[r²SCAN-L] TaRe2S2Se4 (#156): density of states within about 0.2 eV of the Fermi level = 0.867 states/eV per atom
[HISS] ordered MnAl1.5Ga1.5 (#21): density of states within about 0.2 eV of the Fermi level = 0.318 states/eV per atom, spin polarisation near the Fermi level = -13.45 %, largest spin moment on one atom = 3.803 μB
[DFT (PBEsol)] Nb-W-Ir compound NbWIr6 (#187): density of states within about 0.2 eV of the Fermi level = 0.448 states/eV per atom
[SG4] WSbBi (#139): density of states within about 0.2 eV of the Fermi level = 0.468 states/eV per atom
[r2SCAN meta-GGA] LaGaAsBi (#20), 2 GPa: density of states within about 0.2 eV of the Fermi level = 0.075 states/eV per atom
[r2SCAN meta-GGA] iron scandium silicide (FeSc2Si2) (#127), in the FeTi2Si2 lattice: density of states within about 0.2 eV of the Fermi level = 0.549 states/eV per atom, spin polarisation near the Fermi level = 13.23 %, largest spin moment on one atom = 1.570 μB
[r2SCAN meta-GGA] V-Ta compound V3Ta5 (#123), (001) biaxial strain, ε = +1%: density of states within about 0.2 eV of the Fermi level = 1.579 states/eV per atom, mean in-plane stress, positive in tension = 2.581 GPa
[rVV10] TiBrI2 (Ama2), +2% uniaxial strain along [010] (remark: doubtful: the k-mesh, or the interpolation on it, may be too coarse): density of states within about 0.2 eV of the Fermi level = 0.959 states/eV per atom, spin polarisation near the Fermi level = 52.12 %, largest spin moment on one atom = 0.149 μB
[HSE06 hybrid DFT] Hg-Sn-Bi compound HgSnBi2 (#225), in the CdSnBi2 lattice: density of states within about 0.2 eV of the Fermi level = 0.472 states/eV per atom, mean Fermi velocity = 10.73 10⁵ m/s
[DFT (PBEsol)] Nb-Ru-Co compound NbRuCo4 (#216), (111) biaxial strain, ε = +1.5%: density of states within about 0.2 eV of the Fermi level = 1.330 states/eV per atom, spin polarisation near the Fermi level = -43.65 %, largest spin moment on one atom = 1.434 μB, magnetocrystalline anisotropy (positive for an easy axis) = -0.026 meV/atom, magnetocrystalline anisotropy per volume (positive for an easy axis) = -0.349 MJ/m³, orbital moment of the most magnetic element = 0.067 μB
[HSE06 hybrid DFT] platinum gold oxide (PtAuO2) (#10), uniaxial strain ε = -3% along [001]: density of states within about 0.2 eV of the Fermi level = 0.096 states/eV per atom
[DFT (PBEsol)] Mg-Ga-Al compound MgGa6Al (#123), 7.5 GPa: density of states within about 0.2 eV of the Fermi level = 0.353 states/eV per atom